## pristine Ru(0001), C atom (bonded to 2 H, N and C; one of 6 alike) of intact adsorbed Ta(NtBu)(NEt2)3, coverage 0.63 per nm²
r²SCAN on r²SCAN+rVV10 geometries results
atoms-in-molecules (AIM) charge on C in the ground state: 0.36 e
net Bader charge of the core-ionized carbon atom, core-hole charge included: -0.76 e
Bader electrons gained by the adsorbate upon core-hole creation (overestimates the charge transfer): 0.61
range (max − min) of C 1s shifts over like atoms in the initial-state approximation: 0.55 eV

## one N atom on free-standing monolayer H-phase WS2 with the closest cross-face pair of S vacancies
rev-vdW-DF2 on r²SCAN+rVV10 geometries results
remark: barely checked against measurements
binding energy at the most stable site (relative to the free atom, positive if bound): 6.58 eV
deepest-site energy with respect to half a N2 molecule: -1.47 eV
ΔE vs a pristine-sheet adatom (deepest site): -5.34 eV

## gaseous HNsBu2, name: di-sec-butylamine
G0W0@ωB97X-D3(BJ)//ωB97X-D3(BJ) results
remark: not checked against measurements
ionization energy of occupied level 17, counted from the highest, degenerate levels grouped: 20.8 eV
ionization energy of occupied level 18, counted from the highest, degenerate levels grouped: 23.2 eV
ionization energy of occupied level 19, counted from the highest, degenerate levels grouped: 24.1 eV
ionization energy of occupied level 20, counted from the highest, degenerate levels grouped: 25.3 eV
ionization energy of occupied level 21, counted from the highest, degenerate levels grouped: 28.0 eV

## H2* dissociation to 2 H* on TaSi2(10-12) (Si-terminated, 5.2 Cl/nm² precoverage), 1.53 nm² cell
rev-vdW-DF2 results
remark: not checked against measurements
energy of reaction with all species adsorbed separately: -0.41 eV